At the HSE06-D3(BJ)//r2SCAN+rVV10 level, bis(acetylacetonato)dicarbonylruthenium adsorbed on Cu$_2$O(100) with bridging OH at an areal density of 5.6/nm², standing in for copper's native oxide (1.43 nm² periodic slab model) (remark: not checked against measurements) shows a molecular adsorption energy, E(surface + molecule) − E(surface) − E(molecule) of -1.20 eV.
According to DFT-r2SCAN, Cr on Hf's site in monoclinic HfO2 in P21/c (net spin 2 μB at charge 0 and 3 μB at charge -1) (remark: this method missed its lab check) has an E(-1/0) - E$_{VBM}$ of 1.15 eV and an E$_{CBM}$ - E(-1/0) of 3.44 eV.
At the PBE0-D3(BJ)//ωB97X-D3(BJ) level, the gas-phase dissociative electron attachment e⁻ + GaBrI → GaBr⁻ + I (remark: not checked against measurements) shows a 0 K thermochemical limit for the reaction of 0.71 eV.
According to r2SCAN+rVV10, a capacitor stack at 0 V (film: wurtzite Al$_{0.75}$Sc$_{0.25}$N (0001), both electrodes: Zr-terminated ZrB$_2$ (0001)) (ZrB$_2$ of AlB$_2$ structure type constrained to the film's in-plane cell, ordered alloy 8 cationic layers thick with minority cations along zigzag chains, one domain, sharp interfaces) (remark: not checked against measurements; carriers spilled into the film in r2SCAN+rVV10, so barriers and fields reflect a pinned band edge, not the interface) has a P$_z$(film center)/P$_z$(bulk) of 106 %.
At the r2SCAN+rVV10 level, O-covered Cu(110) at a coverage of 2.8 O atoms/nm², starting from the clean surface (in-plane supercell area: 0.72 nm2) (remark: a rebuilt layer, which a real surface needn't reach) shows a broken back-bond count per simulation cell of 12.
According to r2SCAN+rVV10 on rescaled r2SCAN geometries, the V_Al–P complex in NiAl (nickel monoaluminide) in Pm$\bar{3}$m, No. 221 (P coordinated by 8 Ni and 6 Al) (remark: not checked against measurements; the lone vacancy reconstructs, with one Ni atom moved from its own site to a site of Al) has an interstitial P–vacancy binding energy without zero-point correction (positive = attractive) of 5.55 eV and an E$_b$(P–vacancy) for interstitial P (positive = bound, incl. r²SCAN ZPE) of 5.58 eV.
According to LAK with a full core hole on r2SCAN geometries, an O atom (neighbours Zn at 1.95 Å (which has 4 O), Ga at 2.06 Å (5 O), In at 2.10 Å (5 O), In at 2.34 Å (6 O)) in amorphous In-Ga-Zn oxide (In:Ga:Zn = 5:1:3) (defect-free, quenched sample 4, 1 eV broadening, energy scale calibrated to ZnO's measured peak) (remark: such values missed their lab check; a learned potential made the glass) has an oxygen K-edge XAS onset (0.25 Mb cross-section threshold) of 531.76 eV, a normalized first moment of the O K-edge XAS spectrum over 528–548 eV of 538.43 eV, an O K-edge XAS peak position (1st of 3 peaks) of 534.2 eV, an energy of the 2nd of 3 maxima in the oxygen K-edge X-ray absorption spectrum of 538.4 eV and an energy of the 3rd of 3 absorption maxima at the oxygen K edge of 544.3 eV.
According to optB88-vdW//rev-vdW-DF2, CH$_3$NH* -> CH$_2$NH* + H* on PtSi(011) with Si termination, in the b < a < c setting (remark: not checked against measurements) has a reaction energy for separately adsorbed reactants and products of 0.09 eV.